DFT results

| formula | symmetry | case | theory | result |
|---|---|---|---|---|
| VPd5Te | P4/mmm | - | HSE | maximum spin magnetic moment on a single atom 1.942 Bohr magnetons |
| NiB<sub>2</sub>SiO<sub>6</sub> | R-3 | - | DD-r2SCANH | maximum spin magnetic moment on a single atom 1.793 Bohr magnetons |
| C12H24MnN6O2S4 | P21/c | - | Hartree-Fock | maximum spin magnetic moment on a single atom 4.584 Bohr magnetons |
| AuCuFe<sub>2</sub>O<sub>4</sub> | P-6m2 | +2.4% biaxial strain in the (0001) plane | r²SCAN | maximum spin magnetic moment on a single atom 4.114 Bohr magnetons; half-trace of the in-plane stress tensor (compression negative) 5.311 GPa |
| Rb2CuCrCl6 | P-3m1 | spins parallel | LDA (VWN)+U | maximum spin magnetic moment on a single atom 2.893 Bohr magnetons |
| Sr<sub>2</sub>UCu<sub>2</sub>S<sub>5</sub> | C2/m | - | HSE | maximum spin magnetic moment on a single atom 1.871 Bohr magnetons |
| Ba6Ni5O15 | R32 | at 6 GPa | GGA-PBEsol | maximum spin magnetic moment on a single atom 1.467 Bohr magnetons |
| Cs2MnF2Br4 | I4/mmm | - | GGA-PBEsol | maximum spin magnetic moment on a single atom 2.865 Bohr magnetons; magnetocrystalline anisotropy per atom (positive favours an easy axis over an easy plane) 0.094 meV/atom; K<sub>u</sub> 0.495 MJ/m³; orbital moment m<sub>orb</sub> of the most strongly magnetic element 0.066 Bohr magnetons |
| FrKMnF<sub>5</sub> | Pmmm | - | r2SCAN+rVV10 | maximum spin magnetic moment on a single atom 3.402 Bohr magnetons |
| MnPdP | Pmmn | spins 90° spiral | DFT-LDA | maximum spin magnetic moment on a single atom 1.234 Bohr magnetons |
| MgMnSe2 | P-4m2 | at 3 GPa | DFT-LDA | maximum spin magnetic moment on a single atom 4.358 Bohr magnetons |
| BaMn<sub>2</sub>F<sub>6</sub> | P-31m | on the lattice of SrMn2F6 | HSE | maximum spin magnetic moment on a single atom 4.631 Bohr magnetons |